Compound	Symmetry	System	Method	Remark	Result	lab value
tetragonal Mg₃RuAu₂	P4/mmm	-	MN15-L	-	calculated bandgap 0.00 eV	-
triclinic C₁₀H₁₂N₂Se₄	P1̄	-	rVV10	doubtful	harmonic average of the effective mass of holes over crystal directions 2.255 m_e	-
PbFCl-type NdSF	-	-	r²SCAN	-	lowest photon energy hν with α ≥ 10 μm⁻¹ 1.895 eV; R(589 nm) 22.11 %; n at 589 nm 2.582; k at 589 nm 0.655; n at 193 nm 2.810; k at 193 nm 1.351	refractive index 2.04 (tetragonal, PbFCl type, least principal value, immersion)
orthorhombic NiCu₆	Fmmm	-	MACE-MPA-0 (machine-learned potential)	-	formation energy from the elements 0.04 eV atom⁻¹	-
monoclinic H₈NC₃Cl	P2₁/c	-	PBEsol	-	harmonic average of the effective mass of holes over crystal directions 2.885 m_e	-
tetragonal Ag₈Cd	I4/mmm	-	PBEsol	-	frequency of the lowest Γ-point optical mode (negative values denote imaginary frequencies) 94.00 cm⁻¹	-
hexagonal CuZnAs	P6₃mc	-	HSE06	doubtful: it includes the strain energy of another functional's geometry	formation energy from the elements -0.16 eV atom⁻¹	-
tetragonal HfRh₄Zn₂Si	P4/mmm	-	HSEsol+SOC	-	calculated bandgap 0.00 eV	-
monoclinic C₅F₂BrI₂N	P2₁/c	-	rVV10	-	harmonic average of the effective mass of holes over crystal directions 2.657 m_e	-
cubic NbMo	Pm3̄m	-	r²SCAN	without LO-TO splitting	maximum zone-center phonon frequency (no LO-TO splitting) 255 cm⁻¹	-
monoclinic C₄H₁₀F₄SnS₂	P2₁/c	-	r2SCAN+rVV10+SOC	-	average volume per atom 10.3 Å^3/atom	-
tetragonal CsNa₂SbSe₄	I4̄2m	-	PBEsol	-	electron band mass 0.72 m_e	-
tetragonal Sc₄FeZn	P4/mmm	-	MACE-MPA-0 (machine-learned potential)	without LO-TO splitting	maximum zone-center phonon frequency (no LO-TO splitting) 254 cm⁻¹	-
SiCl3	R-3	+1.5% shear strain between [1-100] and [11-20]	r2SCAN+D3(BJ)	-	E_strained − E_unstrained 0.142 meV atom⁻¹; shear stress 0.102 GPa	-
rhombohedral Ga₃AlBN₅	R3m	-	PET-OMAD-S (machine-learned potential)	without LO-TO splitting	maximum zone-center phonon frequency (no LO-TO splitting) 1108 cm⁻¹	-
monoclinic ordered Hg₀.₅Zn₀.₅Se	Pm	-	PBEsol	-	theoretical density 6.897 g/cc; ⟨dNN⟩ 2.506 Å	-